Computed values

tetragonal BaSr2Hf2O7 in I4/mmm was studied in r2SCAN meta-GGA, where its static dielectric constant equals 46.3.

Within DFT (PBEsol), ZnGaCr4S8 in F-43m is found to have a current-weighted average electron MFP ⟨ℓ⟩ at room temperature of 7.4 nm and a net majority-spin polarisation of the electric current of -100 %.

Ag2SiS3 in P21/c was studied in r2SCAN meta-GGA, where its linear strain along a (%) per 1% increase in volume equals 0.34, its per cent change in b-axis length for a unit-cell volume change of 1 per cent equals 0.23 and its Δc/c (%) per 1% ΔV/V equals 0.51.

Within r2SCAN meta-GGA, hexagonal SrBi2O6 in P63/mcm is found to have a static dielectric constant of 10.5.